crystal, system, functional, result
wurtzite Zn0.67Mg0.33O with Sc on 8.33% of the cation sites and compensating vacancies on 4.17% of the cation sites, "stress-free, one quasi-random Zn26Mg16Sc4O48 cell", r²SCAN+rVV10, effective coordination number of Zn 4.0; mean bond length of Zn 1.971 Å; effective coordination number of Mg 4.0; mean bond length of Mg 1.967 Å; effective coordination number of Sc 4.2; mean bond length of Sc 2.018 Å
"rock salt-type ZnO:Na,In (25% Na, 25% In, relative to all cations)", "unstressed, disorder represented by a single Zn24Na12In12O48 quasirandom cell", r²SCAN+rVV10, effective coordination number of Zn 5.2; mean bond length of Zn 2.123 Å; effective coordination number of In 5.9; mean bond length of In 2.177 Å; effective coordination number of Na 5.8; mean bond length of Na 2.326 Å